InGaS2 (P21/m) / DFT-HSE06 / shortest distance between two atoms: 2.190 Å